Calculated properties

Formula & Space group & System & Theory & Remark & Result \\
\hline
CHCCCHCO(a) → CHCCCHC(a) + O(a) on the Ir(100) facet & - & - & r²SCAN+rVV10//rev-vdW-DF2 & not checked against measurements & energy of reaction with all species adsorbed separately 0.19 eV \\
Ni & Fm3̄m & under uniaxial tension along [111], all other stress components relaxed & RPBE & past the first instability in PBEsol & true stress at 30% elongation 30.0 GPa \\
Si diffusion along the Σ11 symmetric tilt grain boundary of fcc Rh with boundary plane (113) and tilt axis [11̄0] & - & - & DFT-PBEsol & the same calculation in r2SCAN missed its lab check & energy difference between substitutional Si and the most stable state of Si there 0.00 eV; energy of the Si_Rh–V_Rh pair relative to the most stable Si state there 1.59 eV; relative energy of the Si interstitial or interstitialcy, referenced to the most stable Si state there 1.23 eV \\
ferroelectric orthorhombic HfO₂ & - & complex formed by a vacancy on the oxygen sublattice and a silicon substitutional on hafnium, defect charge -3, S = 1/2, O position (3 × Hf, d_avg = 2.10 Å), ~C1 point symmetry & PBEsol on HSE06 geometries & the electron may be partly the host's own & spin population summed over all Hf atoms 0.48 electrons; spin population summed over all O atoms 0.27 electrons; spin population summed over all Si atoms 0.25 electrons \\